First-principles data

compound & case & functional & remark & q_Bader(La) [e] & total Bader charge of the ligands [e] & outward movement of the La atom [Å] & shortest surface bond of the La atom [Å] & remaining surface coordination of the La atom, ligands excluded \\
\hline
bare (0001) surface of hexagonal La₂O₃ & top La atom (originally bonded to 6 O) carrying 3 Cl (the surface has 3 H on its O atoms), periodic surface cell, 1.20 nm² in area & r2SCAN+rVV10 & a state may be metastable & 2.12 & -2.33 & 0.26 & 2.33 & 5 \\